DFT results

(In, Cl) co-doped anatase TiO$_{2}$ (2 In_Ti + 2 Cl_O in 8 f.u.), lowest in energy of the configurations sampled, Cm structure relaxed to zero stress, undistorted anatase axes a ≤ b by r2SCAN+rVV10 (remark: this method missed its lab check; the anatase cell is probably only metastable) -> a-axis soft-mode frequency 278 cm-1, b-axis soft-mode frequency 64 cm-1, soft phonon frequency for polarization along c 321 cm-1, fraction of the a-axis ionic permittivity due to the soft mode 0.29, fraction of the b-axis ionic permittivity due to the soft mode 0.21, c-axis soft-mode contribution normalized to the c-axis ionic dielectric constant 0.10
CH$_{3}$NC on Mo(110) by optB88-vdW//rev-vdW-DF2 (remark: the same calculation in rev-vdW-DF2 missed its lab check) -> formation energy w.r.t. CH$_{4}$(g) + NH$_{3}$(g) + H$_{2}$(g) 1.13 eV
amorphous In-Ga-Zn oxide (In:Ga:Zn = 2:1:1), In atom (bonded to 6 O; 2.22 Å from the defect) at an O vacancy (charge +2; the missing O was bonded to 3 In and 1 Zn; nearest metals In at 2.2 Å, In at 2.2 Å, In at 2.4 Å, Zn at 2.9 Å and In at 3.6 Å) by r²SCAN (remark: such values missed their lab check, which had only other elements; a learned potential made the glass; includes a lasting rearrangement of the glass) -> C_Q(¹¹⁵In) -151 MHz, electric field gradient asymmetry parameter 0.85
isolated Cu adatom on free-standing 1H-phase monolayer MoS$_{2}$ with one S vacancy in the top surface, strained biaxially by +4% (tensile) by RPBE on r2SCAN+rVV10 geometries (remark: not checked against measurements; the top is a crossing of two electronic states; from below, a trap on the path costs more to leave) -> penetration barrier from above, relative to the landing site 3.06 eV, energy barrier for penetration through the sheet from below, measured from the landing site 2.02 eV
monoclinic HfO2 in P21/c, Fe on Hf's site, charge +2, spin 3, about C1 symmetry, nucleus: Fe with 6 O at 1.80 to 2.21 Å, part of the defect and with the most spin by HSE (remark: a lower, rearranged state exists) -> spin density integrated over the atom's Voronoi cell 3.632 electrons, l = 0 projected spin population in the atom's PAW sphere 0.022 electrons, site-projected net spin of p character (PAW sphere) 0.024 electrons, atomic d spin population ρ$_{d}$ (PAW sphere) 3.555 electrons
Cu self-diffusion along the coincidence interface of Cu(111) with Ti(0001), commensurate 4:3 supercell, rotated 30°, with Ti strained -0.6%/-0.6% by RPBE (remark: the same calculation in r2SCAN missed its lab check; an idealized interface; metastable, as the host can rebuild around the defect) -> vacancy migration barrier along [$\bar{1}$01] (Cu vacancy) 0.17 eV, vacancy migration barrier along [1$\bar{2}$1] (Cu vacancy) 0.17 eV
gas-phase reaction Nb(NMe2)5 + H2 → NbH(NMe2)4 + HNMe2 by ωB97M(2)//PBE0-D3(BJ) (remark: not checked against measurements) -> Δ‡H (one step, 298 K, from separated reactants) 92.4 kJ/mol
diamond cubic Si in Fd$\bar{3}$m, nearest-neighbor Sb$_{\mathrm{Si}}$–Si$_{\mathrm{i}}$ pair, charge 0, spin 1/2, about Cs symmetry, nucleus: Si with 4 Si at 2.33 to 2.40 Å, 3.21 Å from the atom with the most spin, mean of 2 alike by HSE (remark: the isotropic part lacks core polarization) -> isotropic part of the ²⁹Si hyperfine tensor -23.5 MHz, ²⁹Si anisotropic HFCC A$_{aniso}$ (A∥ = A$_{iso}$ + 2A_aniso) -1.12 MHz
TiN(100) (clean surface), reaction Ru(tmm)(CO)3 → Ru(tmm)(CO)2* + CO* (Ru(tmm)(CO)3 = tricarbonyl(trimethylenemethane)ruthenium) at a full inhibitor layer of benzenethiol (bound by PhSH → C6H5S* + ½ H2; 2.8 per nm²), surface cell area 1.78 nm² by r2SCAN+rVV10 (remark: not checked against measurements; a higher saddle may lie on the way; from a constrained structure, not a true saddle; other bonds change too) -> energy of the transition state with respect to the separated reactants 0.77 eV, ΔE$_{TS}$, inhibited minus uninhibited surface, each at its best site 1.54 eV
scission of surface-bound NH$_{2}$NH into surface-bound NH$_{2}$ and NH on Ir(111) by RPBE//rev-vdW-DF2 -> energy barrier for the surface reaction from the adsorbed initial state 0.63 eV
isolated neutral V–Zr atom pair, lowest-lying state found, central collision (b = 0), energy in the centre-of-mass frame by scalar-relativistic Hartree-Fock (remark: not checked against measurements) -> turning-point distance for a collision energy of 3 eV 1.956 Å, turning-point distance for a collision energy of 10 eV 1.573 Å, turning-point distance for a collision energy of 30 eV 1.302 Å, turning-point distance for a collision energy of 100 eV 1.032 Å, turning-point distance for a collision energy of 300 eV 0.807 Å, turning-point distance for a collision energy of 1000 eV 0.578 Å
polar orthorhombic HfO$_{2}$ (space group 29) with cation-site Ca at 6.25% and compensating O vacancies on 3.12% of the O sublattice, (111)-oriented film at +2% biaxial strain, single Hf$_{30}$Ca$_{2}$O$_{62}$ special quasirandom structure by r2SCAN+rVV10 -> effective coordination number of Ca 5.9, mean bond length of calcium atoms 2.322 Å, effective coordination number of Hf 6.5, mean bond length of hafnium atoms 2.132 Å, effective coordination number of O 3.3, mean bond length of oxygen atoms 2.138 Å